Compound  Space group  Functional  ΔHf [eV per atom]
Hf1 Rh1 Sc2  No. 63  r2SCAN  -0.48
As1 B2 Mo5  No. 140  r2SCAN  -0.30
Cu1 Fr1 Np1 Te3  No. 63  r2SCAN+rVV10  -1.00
Tl3Cu2CdF9  C2  r2SCAN+U  -2.04